Computed values

We ran r2SCAN+rVV10 on the reaction [C4H9S]* + HfCl4 → Cl* + [C4H9S]HfCl3 at a full inhibitor layer of butanethiol (bound by BuSH + NH2* → C4H9S* + NH3; 3.8 per nm²) on aminated monoclinic HfO2(001), with 3.8 bridging NH2 and 3.8 bridging OH per nm² (1.06 nm² cell) (remark: not checked against measurements; in the adsorbed product the ligand only bridges to the surface; the slab has a lower form) and found that its reaction energy from the separated reactants to the adsorbed products is 0.21 eV.
We ran transition-state theory on r2SCAN+rVV10 on the reaction Ru(acac)(CO)2* + H2 → RuH(CO)2* + Hacac on amorphous MoO3 with 4.1 OH per nm² (a model of molybdenum's native oxide), carrying the product of O-H* + Ru(acac)2(CO)2 → O-Ru(acac)(CO)2* + Hacac (1.46 nm² cell, gas at 10 Pa) (remark: not checked against measurements; one patch of a glass that a learned potential made; the precursor's own reaction is doubtful) and found that its activation energy from the local Arrhenius slope for gaseous product desorption at 250 °C is 1.12 eV, its log10 of the prefactor of desorption of the gaseous product in s⁻¹ at 250 °C is 18.0 and its log10 k in s⁻¹ for the product desorption step at 250 °C is 7.2.
When the reaction C6H13F3NSi* → C3H4F3* + C3H9NSi* at a full inhibitor layer of (dimethylamino)dimethyl(3,3,3-trifluoropropyl)silane (bound by SiMe2(C2H4CF3)(NMe2) → SiC6H13NF3* + CH3*; 1.3 per nm²) on bare W(110) (1.48 nm² cell) is calculated with transition-state theory on r2SCAN+rVV10 (remark: this method missed its lab check on layers' densities and losses; the products may lie far above their lowest places; with estimated vibrations), the log10 kr (reverse reaction, kr in s⁻¹) at 250 °C is 7.4.
We ran optB88-vdW//r2SCAN+rVV10 on the reaction [C4H9S]* + Ru(tmm)(CO)3 → [C4H9S]Ru(tmm)(CO)2* + CO (Ru(tmm)(CO)3 = tricarbonyl(trimethylenemethane)ruthenium) at a full inhibitor layer of butanethiol (bound by BuSH → C4H9S* + H*; 0.7 per nm²) on dried amorphous SiO2, with strained, exposed Si and 1.4 free OH per nm² (1.45 nm² cell) (remark: not checked against measurements; one patch of a glass that a learned potential made; the slab has a lower form) and found that its reaction energy from the separated reactants to the adsorbed products is 0.06 eV and its ΔE_rxn (separated reactants → separated products) is 0.32 eV.
We ran rev-vdW-DF2//r2SCAN+rVV10 on dicarbonyl(cyclopentadienyl)cobalt adsorbed on a full inhibitor layer of butanethiol (bound by BuSH → C4H9S* + ½ H2; 6.1 per nm²), less one molecule per cell, on clean cobalt (0001) surface (1.47 nm² surface unit cell) (remark: not checked against measurements) and found that its energy of molecular adsorption, with negative values meaning bound is -0.27 eV.
We ran r2SCAN+rVV10 on the reaction Ru(EtCp)* + H2 → RuH(EtCp)* + H* (with that H on an atom that held the fragment) on product state of O-H* + Ru(EtCp)(NC4H4) → O-Ru(EtCp)* + pyrrole on a-Ta2O5 at 4.7 OH nm⁻² (1.27 nm² surface unit cell) (remark: one patch of a glass that a learned potential made; the slab has a lower form) and found that its H–O separation at the saddle point for the bond that forms is 1.01 angstrom, its Ru–H separation at the saddle point for the bond that forms is 1.66 angstrom, its interatomic H–H distance at the TS for a bond that breaks is 1.66 angstrom and its TS imaginary frequency (lower bound) is 357 cm-1.
We ran optB88-vdW//r2SCAN+rVV10 on the reaction [C4H9S]* + SiH2(NEt2)2 → NEt2* + [C4H9S]SiH2(NEt2) (SiH2(NEt2)2 = bis(diethylamino)silane) at a full inhibitor layer of butanethiol (bound by BuSH → C4H9S* + ½ H2; 5.7 per nm²) on clean ruthenium (0001) surface (1.57 nm² surface unit cell) (remark: not checked against measurements; from a constrained structure, not a true saddle) and found that its apparent activation energy relative to the separated reactants is 6.64 eV and its transition-state energy relative to the adsorbed state is 7.45 eV.
When bis(ethylcyclopentadienyl)ruthenium adsorbed on a full inhibitor layer of 1,3-diisopropylimidazol-2-ylidene (bound by IiPr → C9H15N2* + ½ H2; 1.7 per nm²), less one molecule per cell, on clean TiN(100) (1.78 nm² surface unit cell) is calculated with optB88-vdW//r2SCAN+rVV10 (remark: not checked against measurements; its electronic state is in doubt), the energy of molecular adsorption, with negative values meaning bound is -1.33 eV.